First-principles data

CaH2 in Fm-3m, gap: HSE06, wavelength: 589, thickness: 500 / r2SCAN+rVV10 with independent particles and HSE06's gap, at 589 nm / n at 589 nm (for ħω < direct Eg): 1.93 / Δn at 589 nm (for hν < direct Eg): 0.000